Task: estimate the r²SCAN result for Sr2ZnSi2O7 (P-421m) (species: O2).
Answer: O2 release energy 7.08 eV per molecule and first-step weight loss due to O2 release 3.9 %